Calculated properties

Task: estimate the r2SCAN shifted to the HSE06 gap result for TaNbRh₂Sn₂ (Pm).
Answer: refractive index n for 589 nm light polarised at 32° to the c axis 5.81, n (λ = 589 nm, E at 13° to a) 5.83 and refractive index along the b axis at 589 nm 5.84

Q: What does r2SCAN+rVV10 shifted to the HSE06 gap give for TlGeICl₂ (Cm)?
A: The refractive index na at 589 nm is 2.45, the refractive index along the b axis at 589 nm is 2.48 and the refractive index along c* at a wavelength of 589 nm is 3.44.

Q: What does r2SCAN+rVV10 shifted to the HSE06 gap give for Rb₂Nd₂ZrSe₆ (C2/m)?
A: The refractive index along c* at a wavelength of 589 nm is 2.39, the refractive index na at 589 nm is 2.73 and the refractive index along the b axis at 589 nm is 2.75.

Task: estimate the r2SCAN shifted to the HSE06 gap result for Sr2EuBiO6 (R-3).
Answer: no(589 nm) 1.96 and refractive index along the c axis at 589 nm 1.94

Task: estimate the r2SCAN shifted to the HSE06 gap result for Ba₂BN₂H (Pnma).
Answer: refractive index na at 589 nm 2.10, refractive index along the b axis at 589 nm 1.97 and refractive index along the c axis at 589 nm 2.14

Q: What does r2SCAN+rVV10 shifted to the HSE06 gap give for C₁₄H₁₂ClNO₂S (P1̄)?
A: The refractive index for 589 nm light polarised at an angle of 34° to the b-axis is 1.79, the n (λ = 589 nm, E at 31° to a) is 1.85 and the refractive index n for 589 nm light polarised at 31° to the c axis is 1.99.

Task: estimate the r2SCAN+rVV10 shifted to the HSE06 gap result for Tl₃Ho₃PaS₈ (R3̄m).
Answer: no(589 nm) 2.55 and refractive index along the c axis at 589 nm 2.57

Task: estimate the r2SCAN+rVV10 shifted to the HSE06 gap result for C₇H₄AgBrO₃ (P2₁/c).
Answer: n (λ = 589 nm, E at 10° to a) 1.69, refractive index along the b axis at 589 nm 2.07 and principal refractive index at 589 nm (axis nearly normal to the ab plane) 2.08

Task: estimate the r2SCAN shifted to the HSE06 gap result for Li₂AlO(BO₃) (P2₁/c).
Answer: n (λ = 589 nm, E at 41° to a) 1.54, refractive index along the b axis at 589 nm 1.56 and refractive index n for 589 nm light polarised at 47° to the c axis 1.59

Task: estimate the r2SCAN+rVV10 shifted to the HSE06 gap result for Lu₆IrBr₁₀ (P1̄).
Answer: refractive index n for 589 nm light polarised at 37° to the c axis 2.62, refractive index for 589 nm light polarised at an angle of 32° to the b-axis 2.69 and n (λ = 589 nm, E at 30° to a) 3.02

Task: estimate the r2SCAN shifted to the HSE06 gap result for LiSr₂US₅ (Cmc2₁).
Answer: refractive index na at 589 nm 2.56, refractive index along the b axis at 589 nm 2.66 and refractive index along the c axis at 589 nm 2.37

Task: estimate the r2SCAN+rVV10 shifted to the HSE06 gap result for C₉H₁₀Cl₂N₂ (P1̄).
Answer: refractive index n for 589 nm light polarised at 34° to the c axis 1.65, n (λ = 589 nm, E at 57° to a) 1.99 and refractive index for 589 nm light polarised at an angle of 34° to the b-axis 2.16

Q: What does r2SCAN+U+rVV10 shifted to the HSE06 gap give for Fe₂CrCl₈ (Cm)?
A: The refractive index along the b axis at 589 nm is 2.01, the refractive index na at 589 nm is 2.12 and the refractive index along the c axis at 589 nm is 2.46.

Task: estimate the r2SCAN shifted to the HSE06 gap result for K₂Na₂NpO₄ (C2/m).
Answer: refractive index n for 589 nm light polarised at 20° to the c axis 1.76, refractive index along the b axis at 589 nm 1.79 and n (λ = 589 nm, E at 57° to a) 1.88

Q: What does r2SCAN+rVV10 shifted to the HSE06 gap give for (NH₄)₂PO₃F (Pna2₁)?
A: The refractive index na at 589 nm is 1.47, the refractive index along the b axis at 589 nm is 1.50 and the refractive index along the c axis at 589 nm is 1.49.

Q: What does r2SCAN+rVV10 shifted to the HSE06 gap give for Na3Pm2YSe6 (C2/m)?
A: The refractive index along c* at a wavelength of 589 nm is 2.42, the refractive index na at 589 nm is 2.60 and the refractive index along the b axis at 589 nm is 2.60.

Q: What does r2SCAN shifted to the HSE06 gap give for ordered Rb₀.₅K₀.₅C (Pnma)?
A: The refractive index na at 589 nm is 1.61, the refractive index along the b axis at 589 nm is 1.80 and the refractive index along the c axis at 589 nm is 1.62.

Q: What does r2SCAN shifted to the HSE06 gap give for AgMgCr₂O₈ (C2/m)?
A: The refractive index n for 589 nm light polarised at 3° to the c axis is 1.24, the refractive index nearly perpendicular to (100) at a wavelength of 589 nm is 1.97 and the refractive index along the b axis at 589 nm is 2.30.

Task: estimate the r2SCAN shifted to the HSE06 gap result for AgTa₃O₈ (P2₁/c).
Answer: n (λ = 589 nm, E at 39° to a) 2.19, refractive index along the b axis at 589 nm 2.25 and refractive index n for 589 nm light polarised at 22° to the c axis 2.28

Q: What does r2SCAN+U shifted to the HSE06 gap give for MnFe₃O₅ (Cmcm)?
A: The refractive index na at 589 nm is 2.67, the refractive index along the b axis at 589 nm is 2.34 and the refractive index along the c axis at 589 nm is 2.48.

Task: estimate the r2SCAN shifted to the HSE06 gap result for Cu₂AmO₂(PO₄)₂ (C2/m).
Answer: n (λ = 589 nm, E at 17° to a) 1.86, refractive index along the b axis at 589 nm 2.01 and refractive index n for 589 nm light polarised at 32° to the c axis 2.10

Task: estimate the r2SCAN+rVV10 shifted to the HSE06 gap result for TlAuTc₂O₈ (C2/m).
Answer: refractive index n for 589 nm light polarised at 4° to the c axis 2.42, refractive index nearly perpendicular to (100) at a wavelength of 589 nm 2.98 and refractive index along the b axis at 589 nm 4.77

Task: estimate the r2SCAN+rVV10 shifted to the HSE06 gap result for HgInAlTe₄ (I4̄).
Answer: no(589 nm) 3.64 and refractive index along the c axis at 589 nm 3.49

Q: What does r2SCAN+U shifted to the HSE06 gap give for Fe₃O₄ (triiron tetraoxide) (P2/m)?
A: The n (λ = 589 nm, E at 10° to a) is 2.02, the principal refractive index at 589 nm (axis nearly normal to the ab plane) is 2.31 and the refractive index along the b axis at 589 nm is 2.32.
In experiments on Fe3O4 (magnetite, Fd-3m), the refractive index is 2.42 (visible).